When a neutral N interstitial in LaY4Se5 in R-3m (30-atom cell) is calculated with HSE12s, the density of states within about 0.4 eV of the Fermi level is 0.382 states/eV per atom.

As measured, HfS2 (P-3m1) has a band gap of 1.96 eV (n-type). When hafnium disulfide (HfS$_{2}$) in R$\bar{3}$m, #166 is calculated with DFT (LDA), the calculated band gap is 0.84 eV.

When a neutral Ta interstitial (Ta$_\text{i}$) in VTaO$_{4}$ in C2/m, #12 (supercell of 36 atoms) is calculated with DFT (r2SCAN), the calculated gap between filled and empty levels is 0.103 eV.

We ran PET-OMAD-S (machine-learned potential) on a neutral C vacancy (site 1 of 2) in Hf4C3O in Cmmm (32-atom cell, from the pure elements) and found that its formation energy is 3.12 eV.

When TlAsTe$_{2}$ in R$\bar{3}$m, #166 is calculated with hybrid DFT (HSE06), the volume is 30.6 Å³/atom.

We ran HSE03 on the (11$\bar{2}$0) face of Sr$_{2}$NiCu$_{3}$Si$_{2}$ in P3m1, #156 (10.2 Å thick film) (remark: doubtful: it includes the strain energy of another functional's geometry) and found that its surface energy is 1.05 J/m2.

We ran DFT-PBEsol on the (001) face of Ta$_{3}$Mo in Pmma, #51 (9.2 Å thick film) and found that its density of states within about 0.2 eV of the Fermi level is 1.018 states/eV per atom.

When neutral Hf on the Ir site (HfIr) in HfZrMoIr in F$\bar{4}$3m, #216 (32-atom cell, chemical potentials of the pure elements) is calculated with hybrid DFT (HSE06) (remark: doubtful: it includes the strain energy of another functional's geometry), the formation energy is 2.54 eV.

We ran optB88-vdW on CuIn$_{4}$AlSe$_{8}$ in P$\bar{4}$2m, #111 and found that its calculated gap between filled and empty levels is 0.200 eV.

We ran DFT (r2SCAN) on the (010) face of BaSrGe$_{2}$ in Pmc2$_{1}$, #26 (12.5 Å thick film) and found that its mean distance to the nearest neighbour is 2.921 Å, its distance between the film's outermost nuclei is 11.36 Å and its shortest distance between two atoms is 2.604 Å.

When CdSnAsSb in Cm, #8 is calculated with PET-OMat-S (machine-learned potential), the volume is 33.0 Å³/atom.

We ran HSE12+SOC on the (11-20) surface of InAl3P2As2 in R3m (8.0 Å film) and found that its electron affinity is 3.89 eV.

When RuNiCu2 in R3m is calculated with SevenNet-0 (machine-learned potential), the volume is 12.2 Å³/atom.

We ran HISS on FeCoHfSi2 in I-4m2 and found that its calculated band gap is 0.00 eV.

When CrPO5 in P4/n is calculated with PBEsol+DMFT, the calculated band gap is 1.15 eV.

When the (010) face of Y$_{2}$Cu$_{2}$O$_{5}$ in C2/m, #12 (3.9 Å thick film) is calculated with DFT (r2SCAN), the electron affinity is 4.50 eV.

When a neutral C interstitial (C$_\text{i}$) in Sc$_{5}$CSe$_{4}$ in I4/m, #87 (supercell of 30 atoms) is calculated with DFT (r2SCAN), the density of states within about 0.4 eV of the Fermi level is 0.403 states/eV per atom.

We ran DFT (r2SCAN) on a Ni-on-Pt substitution (NiPt) (4-fold site) in Ba$_{2}$Pt$_{3}$CuGe$_{4}$ in C222, #21 (1/9 substitution) and found that its density of states within about 0.4 eV of the Fermi level is 0.488 states/eV per atom.

When the (100) surface of UBC in Cmcm (5.4 Å film) is calculated with r2SCAN+SOC, the density of states within about 0.2 eV of the Fermi level is 1.432 states/eV per atom.

We ran hybrid DFT (HSE06) on a neutral Au vacancy (next to 6 Ag and 7 Au) in PtAu8Ag6 in R-3 (30-atom cell, from the pure elements) (remark: doubtful: it includes the strain energy of another functional's geometry) and found that its formation energy is 0.63 eV.

When the (11$\bar{2}$0) face of CrIr$_{2}$Pd in R$\bar{3}$m, #166 (8.0 Å thick film) is calculated with DFT (r2SCAN), the calculated band gap is 0.00 eV.

When Ge substituting for Al (next to 12 Al) in AuAl7 in Fm-3m (1 in 56) is calculated with AM05 (remark: doubtful), the density of states within about 0.4 eV of the Fermi level is 0.370 states/eV per atom.

We ran B1WC on neutral In on the Sc site (InSc) in Sc$_{2}$InAl$_{3}$N$_{6}$ in P$\bar{3}$m1, #164 (supercell of 48 atoms) and found that its calculated widest gap near the Fermi level is 2.560 eV and its calculated gap between filled and empty levels is 2.560 eV.

When the (110) face of TiMnIrZn in F$\bar{4}$3m, #216 (4.2 Å thick film) is calculated with DFT (LDA) (remark: doubtful), the net magnetic moment is 0.73 μB/atom.